Computed values

Crystal, Symmetry, Case, Functional, Remark, Result
gaseous Rh(hfac)(cod), -, "cod: 1,5-cyclooctadiene, hfac: hexafluoroacetylacetonato", PBE0-D3(BJ), -, "central-atom-to-ligand Rh-O distance 2.054 Å; d_min(Rh-C), central atom to ligand 2.093 Å; upper end of the range of central Rh to ligand C distances 2.107 Å; q_IAO of the central Rh 0.65 e; QTAIM charge on the central Rh 0.67 e"
low-density a-InGaZnO4 (ρ = 5.53 g/cm³), -, "In atom (neighbours O at 2.12, 2.14, 2.16, 2.17 and 2.32 Å; nearest metal Zn at 3.07 Å; 5.14 Å from the defect) at an O vacancy holding one H (charge 0; as H on metal; the missing O was bonded to 4 In; nearest metals In at 2.1 Å, In at 2.2 Å, In at 2.6 Å, In at 2.7 Å and Ga at 3.6 Å)", r2SCAN, not checked against measurements; a learned potential made the glass; this method's Ga and In couplings were 30 to 70% too small in two measured radicals; the isotropic part lacks core polarization; this form is never the stable one in HSE06, A_iso(¹¹⁵In) 15.7 MHz; ¹¹⁵In A-tensor principal value (smallest by absolute value) 15.0 MHz; ¹¹⁵In HFCC (intermediate-magnitude principal component) 15.5 MHz; ¹¹⁵In hyperfine coupling tensor principal component (largest in magnitude) 16.7 MHz
outdiffusion of boron at the TaSi2(10-12) surface with Si termination, -, "1.0 B atoms/nm², from its most stable site up to 2.15 Å deep to that on the surface", r2SCAN+rVV10 + harmonic transition-state theory on rescaled rev-vdW-DF2 geometries and vibrations, not checked against measurements, common logarithm of the first-order rate constant (s⁻¹) at 200 °C 2.2; common logarithm of the first-order rate constant (s⁻¹) at 300 °C 4.1; common logarithm of the first-order rate constant (s⁻¹) at 400 °C 5.4
gas-phase dissociation iPrOH → CH3CHOH + CH3, -, parent molecule: isopropanol, ωB97M-V//ωB97X-D3(BJ), not checked against measurements, BDE at 0 K 3.66 eV
monoclinic HfO2, P21/c, "interstitial Ru, charge +1, spin 1/2, about Ci symmetry, nucleus: Hf with 7 O at 2.04 to 2.24 Å, 7.03 Å from the atom with the most spin, mean of 2 alike", r2SCAN on HSE06 geometries, -, Voronoi atomic spin population ρ 0.000 electrons
"AlN(10-10), with one F on each top Al and one H on each top N, after replacing 3.2 N per nm² by 3 F each", -, 0.93 nm² cell, RPBE//r2SCAN+rVV10, "a rebuilt layer, which a real surface needn't reach", "vacuum-level shift ΔE_vac from the unmodified surface, with the slab-interior potential as reference 1.11 eV"
α-quartz SiO2, P3221, interstitial K, r2SCAN, -, nearest-neighbor K-O distance (charge state +1) 2.44 Å
cubic Ir, "Fm-3m, No. 225", "unsupported (111) film with a thickness of 1.11 nm, made, 5 atomic layers, with 7.8 N atoms/nm² adsorbed in an ordered layer on the top face, 300 K, current along [1-21]", RPBE on rescaled r2SCAN geometries, not checked against measurements, ballistic conductance normalised to width 21.5 G₀/nm; G_ballistic/A 1.48 ×10¹⁵ S/m²; Sharvin conductance per unit area relative to the bulk value 0.750; fraction of bulk conductivity at the same constant scattering time 0.507; ballistic conductance relative to the clean film along the same crystal direction 0.857